Computed values

Q: What does rev-vdW-DF2 give for the band of the Hf-O stretch of OH bonded to Hf and In (mixed with the bend of OH bonded to Ga and In; one mode per cell) at the reacting site before the step O-H* + O-HfCl3* → (O)2HfCl2* + HCl (earlier: HfCl4 binds at O-H and loses Cl as HCl) on OH-terminated amorphous InGaZnO$_{4}$ (6.9 OH nm⁻²) (1.2 nm² supercell) (remark: such values missed their lab check in r2SCAN+rVV10; one small patch, and a learned potential made the glass)?
A: The wave number (harmonic) is 511 cm-1.